- Sc2ZrCu4Si4 [Immm]: r2SCAN bulk modulus 138 GPa
- Rb3Ce2BiSe6 [C2/m]: r²SCAN+rVV10 bulk modulus 37 GPa
- Ti5MnPt6 [Immm]: r2SCAN bulk modulus 203 GPa
- NbV2B [Cmcm]: r2SCAN bulk modulus 226 GPa
- Hf2MnCo [P4/mmm]: r2SCAN bulk modulus 159 GPa
- MgZn3Al2 [C2/c]: r2SCAN bulk modulus 74 GPa
- Y3RuN [Cmcm]: r2SCAN bulk modulus 102 GPa
- Mg6Rh2Ir [P-3m1]: r2SCAN bulk modulus 88 GPa
- SrPd2InGa [P4/nmm]: r2SCAN bulk modulus 82 GPa
- SrCrSn(PO4)3 [R-3]: r²SCAN+U bulk modulus 60 GPa
- Ba2ScHO3 [I4mm]: r2SCAN bulk modulus 81 GPa
- MnU2N3 [Immm]: r2SCAN bulk modulus 192 GPa